Simulation summary

Formula & Method & Remark & Result & expt. \\
\hline
zirconium nitride (100) contact to cubic zinc sulfide (110) & r²SCAN+rVV10 with HSE06 band edges & this method failed a lab check: a barrier's change between two metals on one substrate & electron barrier 0.641 eV; hole barrier 2.76 eV & - \\
HoTl(100) contact to lithium fluoride (100) & r²SCAN+rVV10 with HSE06 band edges & this method failed a lab check: a barrier's change between two metals on one substrate; 4f levels left out & electron barrier 3.77 eV; hole barrier 8.07 eV & - \\
Rh(001) on YAlO3(001) (orthorhombic perovskite structure) & r²SCAN+rVV10 with HSE06 band edges & - & electron barrier 3.85 eV & - \\
Zr2InN(0001) contact to zinc gallate (111) & r²SCAN+rVV10 with HSE06 band edges & this method failed a lab check: a barrier's change between two metals on one substrate & electron barrier -0.523 eV; hole barrier 4.94 eV & - \\
ML tungsten diselenide/nickel ditelluride interface & r²SCAN+rVV10 with HSE06 band edges & this method failed a lab check: a barrier's change between two contacts, against spectra & electron barrier 1.06 eV; hole barrier 0.685 eV & - \\
MgCu2(100) contact to calcium oxide (100) & r²SCAN+rVV10 with HSE06 band edges & this method failed a lab check: a barrier's change between two metals on one substrate & electron barrier 1.88 eV; hole barrier 3.43 eV & - \\
Nb3Si(100) contact to Sr3BiN(100) & r²SCAN+rVV10 with HSE06 band edges & this method failed a lab check: a barrier's change between two metals on one substrate & electron barrier 0.363 eV & - \\
4H-SiC covered by a-ScYO3 & r²SCAN with hybrid band edges & a learned potential made the glass; this method failed a lab check: barrier for electrons & electron barrier 0.345 eV & - \\
palladium(001) bonded to BaO-terminated barium zirconate (001) & r²SCAN+rVV10 with HSE06 band edges & - & electron barrier 2.28 eV & - \\
ruthenium(10-10) contact to lithium fluoride (100) & r²SCAN+rVV10 with HSE06 band edges & this method failed a lab check: a barrier's change between two metals on one substrate & electron barrier 5.55 eV; hole barrier 6.30 eV & - \\
Pm-3m LuPd(100) on Fm-3m CaO(100), fit 2 & r²SCAN+rVV10 with HSE06 band edges & this method failed a lab check: a barrier's change between two metals on one substrate & electron barrier 1.89 eV; hole barrier 3.42 eV & - \\
ditungsten carbide (101) contact to HfPdSn(110) & r²SCAN+rVV10 with HSE06 band edges & this method failed a lab check: a barrier's change between two metals on one substrate & electron barrier 0.261 eV; hole barrier 0.320 eV & - \\
4H-SiC covered by a-Al0.7Si0.3O0.37N0.86 & r²SCAN with hybrid band edges & a learned potential made the glass; this method failed a lab check: barrier for electrons & electron barrier 0.912 eV & - \\
cobalt disilicide on zinc sulfide (001) & r²SCAN with HSE06 band edges & this method failed a lab check: a barrier's change between two contacts on one III–V crystal; this method failed a lab check: a barrier's change between two nitrides or other such compounds on Si or Ge & electron barrier 1.76 eV; hole barrier 1.60 eV & - \\
dititanium nitride (110) contact to AlGaN2(100) [wurtzite (11-20)] & r²SCAN+rVV10 with HSE06 band edges & this method failed a lab check: a barrier's change between two metals on one substrate & electron barrier 1.67 eV; hole barrier 2.72 eV & - \\
lead(110) contact to aluminum antimonide (110) & r²SCAN+rVV10 with HSE06 band edges & this method failed a lab check: a barrier's change between two metals on one substrate & electron barrier 1.19 eV; hole barrier 0.361 eV & - \\
fcc cobalt(110) contact to magnesium oxide (100), fit 2 & r²SCAN+rVV10 with HSE06 band edges & this method failed a lab check: a barrier's change between two metals on one substrate & electron barrier 2.98 eV; hole barrier 3.72 eV & - \\
lanthanum disilicide on gallium phosphide (001) & r²SCAN with HSE06 band edges & this method failed a lab check: a barrier's change between two contacts on one III–V crystal; this method failed a lab check: a barrier's change between two nitrides or other such compounds on Si or Ge & electron barrier 1.44 eV; hole barrier 0.793 eV & - \\
Fm-3m Pt(111) on F-43m CuI(110) & r²SCAN+rVV10 with HSE06 band edges & this method failed a lab check: a barrier's change between two metals on one substrate & electron barrier 1.68 eV; hole barrier 0.871 eV & - \\
P63/mmc Ti2AlC(0001) on P63mc AlN(0001)A & r²SCAN+rVV10 with HSE06 band edges & this method failed a lab check: a barrier's change between two metals on one substrate & electron barrier 2.92 eV; hole barrier 2.72 eV & - \\
Im-3m Mo(100) on Fd-3m MgAl2O4(110), fit 3 & r²SCAN+rVV10 with HSE06 band edges & this method failed a lab check: a barrier's change between two metals on one substrate & electron barrier 2.91 eV; hole barrier 4.36 eV & - \\
ZrMo2(111) contact to gallium fluoride (01-12) & r²SCAN+rVV10 with HSE06 band edges & this method failed a lab check: a barrier's change between two metals on one substrate & electron barrier 0.668 eV; hole barrier 7.09 eV & - \\
palladium on gallium phosphide (001) & r²SCAN with HSE06 band edges & this method failed a lab check: a barrier's change between two contacts on one III–V crystal; this method failed a lab check: a barrier's change between two nitrides or other such compounds on Si or Ge & electron barrier 1.33 eV; hole barrier 0.906 eV & Pd on GaP: Schottky barrier for electrons = 1.38 eV (single crystal, (100) face, 1.1e+17 carriers per cm³, 300 K, 20-45 A Pd interlayer under Au, chemically deposited, photoelectric threshold) \\
vanadium nitride (100) contact to magnesium oxide (100) & r²SCAN+rVV10 with HSE06 band edges & this method failed a lab check: a barrier's change between two metals on one substrate & electron barrier 2.48 eV; hole barrier 4.22 eV & - \\